DFT results

## C18H16O4S2 (No. 14), at a pressure of 2 GPa
rVV10 results
hole mass (harmonic mean over directions): 2.859 m_e

## α-nickel molybdate
r2SCAN+rVV10 results
remark: doubtful
hole mass (harmonic mean over directions): 2.787 m_e

## CaHf2O6Sr (No. 31)
TM results
remark: doubtful
hole mass (harmonic mean over directions): 3.623 m_e

## CS14 (No. 166)
rVV10 results
hole mass (harmonic mean over directions): 2.870 m_e
median energy of the optical transitions: 4.679 eV

## Ag5ClSe2 (No. 12), ε_biax = +1.6% in the (001) plane
DFT (r2SCAN) results
hole mass (harmonic mean over directions): 0.716 m_e
energy relative to the unstrained cell: 2.699 meV/atom
mean in-plane stress, positive in tension: 1.278 GPa

## Cl6InTl (No. 5), ε_biax = -2.4% in the (001) plane
r2SCAN+D3(BJ) results
remark: doubtful
hole mass (harmonic mean over directions): 2.081 m_e

## NaNbO6Sc2 (No. 146)
TASK results
remark: doubtful
hole mass (harmonic mean over directions): 4.983 m_e

## WO3 (P4/nmm)
DFT (r2SCAN) results
remark: doubtful
hole mass (harmonic mean over directions): 1.615 m_e

## Ca2CdPSb (No. 36), under uniaxial strain of +1% in the [100] direction, other dimensions fixed
DFT-PBEsol results
hole mass (harmonic mean over directions): 0.503 m_e
energy relative to the unstrained cell: 0.689 meV/atom
uniaxial stress, positive in tension: 1.031 GPa

## CH4N2Se (No. 129), at a pressure of 2 GPa
r2SCAN+D3(BJ) results
remark: doubtful
hole mass (harmonic mean over directions): 1.669 m_e

## ScPO4 (scandium phosphate) (No. 180)
DFT-PBEsol results
remark: doubtful
hole mass (harmonic mean over directions): 2.456 m_e

## tetragonal CaTiO3 (I4/mcm), -0.75% uniaxial strain along [110]
DFT-PBEsol results
remark: doubtful
hole mass (harmonic mean over directions): 0.690 m_e

## AgAl2IS3 (No. 8)
hybrid DFT (HSE06) results
remark: doubtful
hole mass (harmonic mean over directions): 0.865 m_e

## Cl8Hg2PdRb2 (No. 12)
SCAN+rVV10 results
remark: doubtful
hole mass (harmonic mean over directions): 6.192 m_e

## C5H12N2S (P21/c), at 0.5 GPa
MS0 results
hole mass (harmonic mean over directions): 3.326 m_e

## Al2Au2S3Te (No. 5)
DFT (r2SCAN) results
hole mass (harmonic mean over directions): 0.538 m_e

## Y4Hf3Zr3O18 (Cm)
MS2 results
hole mass (harmonic mean over directions): 1.332 m_e

## Al6BP8Sc (No. 156)
MGGAC results
hole mass (harmonic mean over directions): 0.497 m_e

## Cd2Se7Zn5 (No. 160)
DFT (r2SCAN) results
hole mass (harmonic mean over directions): 0.337 m_e

## C18H10Cl2O2S2 (No. 2), under uniaxial strain of +1.5% in the [100] direction, other dimensions fixed
rVV10 results
remark: doubtful
hole mass (harmonic mean over directions): 5.004 m_e

## Al2Bi2Li4S5Se3 (No. 1)
TASK results
hole mass (harmonic mean over directions): 1.015 m_e

## HgPbS3SeZn2 (No. 8)
r2SCAN+rVV10 results
hole mass (harmonic mean over directions): 0.500 m_e

## In2O3 (C2/m), at 15 GPa
PBEsol+D3(BJ) results
hole mass (harmonic mean over directions): 1.171 m_e

## AgCs3K2Sb2 (No. 166)
DFT-PBEsol results
remark: doubtful
hole mass (harmonic mean over directions): 1.174 m_e

## GaInO6Sc2 (No. 146), R3 configuration, 67% heteroatomic pairs
DFT (r2SCAN) results
remark: doubtful
hole mass (harmonic mean over directions): 2.266 m_e

## CsNaO4PTl (No. 82)
DFT (LDA) results
remark: doubtful
hole mass (harmonic mean over directions): 5.147 m_e

## K3Na2AuO2Te (P-4m2), -1% biaxial strain in the (001) plane
DFT (r2SCAN) results
hole mass (harmonic mean over directions): 1.504 m_e
energy relative to the unstrained cell: 0.960 meV/atom
mean in-plane stress, positive in tension: -0.587 GPa

## BiO6SbSr2 (No. 148), at a pressure of 12 GPa
N12 results
hole mass (harmonic mean over directions): 1.128 m_e

## K3NaNb4O12 (No. 229)
DFT-PBEsol results
remark: doubtful
hole mass (harmonic mean over directions): 1.481 m_e

## Sn2Ge3SSe4 (R3m)
DFT (r2SCAN) results
hole mass (harmonic mean over directions): 0.394 m_e

## Mg4PbS3Se2 (No. 44), same cell size and shape as PbCd4S3Se2
r2SCAN+rVV10 results
hole mass (harmonic mean over directions): 2.466 m_e

## AlAsIn3P3 (No. 156), ε_biax = -0.75% in the (0001) plane
TASK results
hole mass (harmonic mean over directions): 0.276 m_e